{"formula": "Hf-N bond-breaking reaction in wet etching of an oxidized hafnium nitride surface (modeled as the cluster Hf(OH)3-NH2) by aqueous OH⁻", "case": "1 M etchant, +3 explicit H2O, hydrolytic cleavage", "xc": "r2SCAN-D4/SMD//B3LYP-D4", "remark": "this method missed its lab check; includes the metal's uptake of water; the metal may hold too few waters", "ΔG_RC relative to isolated reactants (T = 25 °C) [kJ mol⁻¹]": -143.2, "free energy barrier to Hf–N bond breaking measured from the isolated reactants at 25 °C [kJ mol⁻¹]": -100.1, "product-complex free energy at 25 °C, referenced to the free reactants [kJ mol⁻¹]": -131.7}
{"formula": "Si-N cleavage reaction in the SiN_x wet etch by aqueous HF (model cluster Si(OH)3-NHSiH3)", "case": "etchant at 1 mol/L, no additional explicit waters, associative path", "xc": "DLPNO-CCSD(T)/CBS//B3LYP-D4 plus ωB97M-V/SMD solvation", "remark": "this method missed its lab check", "ΔG_RC relative to isolated reactants (T = 25 °C) [kJ mol⁻¹]": 7.4, "ΔG‡(TS1) vs. separated reactants (Si–F formation + H transfer, 25 °C) [kJ mol⁻¹]": 60.3, "ΔG(INT) vs. separated reactants (adduct, 25 °C) [kJ mol⁻¹]": -37.3, "Gibbs free energy change ΔG on going from the separated reactants to the second TS (Si–N scission) at 25 °C [kJ mol⁻¹]": -26.4, "product-complex free energy at 25 °C, referenced to the free reactants [kJ mol⁻¹]": -56.3}
{"formula": "aqueous-phase scission of the silicon–germanium bond in SiH(GeH3)(SiH3)-GeH3 (a molecular model for SiGe) by the OH⁻ ion", "case": "plus 3 explicit H2O, etchant conc. 1 M, proceeding associatively", "xc": "LC-ωPBE-D3(BJ)/SMD//B3LYP-D4", "remark": "this method missed its lab check", "ΔG_RC relative to isolated reactants (T = 25 °C) [kJ mol⁻¹]": 29.1, "activation free energy from the separated reactants to the first transition state (Si–O bond formation) at 25 °C [kJ mol⁻¹]": 60.5, "G_rel of the 1st intermediate (adduct, T = 25 °C, referenced to separated reactants) [kJ mol⁻¹]": 43.4, "relative Gibbs energy ΔG of INT2 (bond cleaved, incoming group bound to the central atom, 25 °C, separated reactants as zero) [kJ mol⁻¹]": 46.3, "ΔG(separated reactants → H-transfer TS3) at 25 °C [kJ mol⁻¹]": 49.4, "product-complex free energy at 25 °C, referenced to the free reactants [kJ mol⁻¹]": -32.0}
{"formula": "Hf-O bond scission in Hf(OSiH3)2(OH)-OSiH3 (Hf silicate cluster model) by aqueous HF in the presence of H3O⁺", "case": "pathway with the new ligand coordinating to the metal first, 3 additional explicit waters, preformed etchant complex at 1 mol/L", "xc": "ωB97M-V/C-PCM//B3LYP-D4", "remark": "this method missed its lab check; includes the metal's uptake of water; the metal may hold too few waters; forms with a further bridge, which can be much lower, were left out", "ΔG_RC relative to isolated reactants (T = 25 °C) [kJ mol⁻¹]": -75.0, "ΔG‡(TS1) vs. separated reactants (Hf–F formation + H transfer, 25 °C) [kJ mol⁻¹]": -63.7, "G_rel of the 1st intermediate (intact bond, new metal-bound group other than H2O, T = 25 °C, referenced to separated reactants) [kJ mol⁻¹]": -91.4, "Gibbs free energy change at 25 °C from the separated reactants to the second intermediate, with the bond intact and a new non-water ligand on the metal center [kJ mol⁻¹]": -110.6, "Gibbs free energy of TS3 (Hf-O bond cleavage) relative to the separated reactants at 25 °C [kJ mol⁻¹]": -90.4, "product-complex free energy at 25 °C, referenced to the free reactants [kJ mol⁻¹]": -112.4}
{"formula": "aqueous-phase scission of the silicon–oxygen bond in SiF3-OSi(OH)3 (a molecular model for SiO2) by the HF2⁻ ion", "case": "plus 2 explicit H2O, etchant conc. 1 M, proceeding associatively", "xc": "ωB97M-V/SMD//B3LYP-D4", "remark": "this method missed its lab check", "ΔG_RC relative to isolated reactants (T = 25 °C) [kJ mol⁻¹]": -0.6, "G_rel of the 1st intermediate (adduct, T = 25 °C, referenced to separated reactants) [kJ mol⁻¹]": -31.7, "Gibbs free energy of TS2 (Si–F bond formation with H transfer) relative to the separated reactants at 25 °C [kJ mol⁻¹]": -6.0, "second-intermediate free energy referenced to the free reactants (adduct, 25 °C) [kJ mol⁻¹]": -26.9, "relative Gibbs energy of intermediate 3 (adduct, 25 °C, separated reactants = 0) [kJ mol⁻¹]": -46.6, "ΔG(TS4) vs. separated reactants (Si–O cleavage, 25 °C) [kJ mol⁻¹]": -28.9}
{"formula": "the aqueous cleavage of the Sc-N bond of ScF2(H2O)-NHSc(OH)2(H2O) (a cluster model of ScN) by HCl", "case": "3 further explicit waters, etchant at 1 mol/L, its parts already together, a path on which the metal first binds the new group", "xc": "r2SCAN-D4/SMD//B3LYP-D4", "remark": "this method missed its lab check; includes the metal's uptake of water; the metal may hold too few waters; forms with a further bridge, which can be much lower, were left out", "ΔG_RC relative to isolated reactants (T = 25 °C) [kJ mol⁻¹]": -119.1, "activation free energy from the separated reactants to the first transition state (Sc–Cl bond formation) at 25 °C [kJ mol⁻¹]": -97.4, "ΔG(separated reactants → intermediate) at 25 °C, with the bond still intact and a new ligand other than water on the metal [kJ mol⁻¹]": -123.3, "free-energy change from the separated reactants to the second transition state (Sc–N bond scission accompanied by hydrogen transfer) at 25 °C [kJ mol⁻¹]": -76.7, "product-complex free energy at 25 °C, referenced to the free reactants [kJ mol⁻¹]": -182.2}
{"formula": "the aqueous cleavage of the Si-Si bond of Si(OH)2-Si on an edge of a ten-atom cage cut from silicon and capped with H, as on a (100) face (a cluster model of silicon) by water (helped by NH3)", "case": "3 further explicit waters, etchant at 1 mol/L, associative path", "xc": "PBE0-D3(BJ)/SMD//B3LYP-D4", "remark": "this method missed its lab check", "ΔG_RC relative to isolated reactants (T = 25 °C) [kJ mol⁻¹]": -2.3, "ΔG‡(TS1) vs. separated reactants (Si–O formation + H transfer, 25 °C) [kJ mol⁻¹]": 42.6, "G_rel of the 1st intermediate (adduct, T = 25 °C, referenced to separated reactants) [kJ mol⁻¹]": 33.2, "G_rel of the second TS (Si–Si bond rupture, 25 °C, zero at the isolated reactants) [kJ mol⁻¹]": 35.5, "relative Gibbs energy ΔG of INT2 (bond cleaved, incoming group bound to the central atom, 25 °C, separated reactants as zero) [kJ mol⁻¹]": 5.7, "ΔG(separated reactants → H-transfer TS3) at 25 °C [kJ mol⁻¹]": 15.1}
{"formula": "aqueous Hf-O scission with F⁻ as the etching species (Hf(OH)F2-OHf(OH)3 cluster for HfO2)", "case": "3 additional explicit waters, etchant concentration 1 mol/L, via initial coordination of the entering group to the metal", "xc": "LC-ωPBE-D3(BJ)/SMD//B3LYP-D4", "remark": "this method missed its lab check; includes the metal's uptake of water; the metal may hold too few waters; forms with a further bridge, which can be much lower, were left out", "ΔG_RC relative to isolated reactants (T = 25 °C) [kJ mol⁻¹]": -82.0, "activation free energy from the separated reactants to the first transition state (Hf–F bond formation) at 25 °C [kJ mol⁻¹]": -70.8, "ΔG(separated reactants → intermediate) at 25 °C, with the bond still intact and a new ligand other than water on the metal [kJ mol⁻¹]": -156.0, "Gibbs free energy change ΔG on going from the separated reactants to the second TS (Hf–O scission) at 25 °C [kJ mol⁻¹]": -81.0, "product-complex free energy at 25 °C, referenced to the free reactants [kJ mol⁻¹]": -104.8}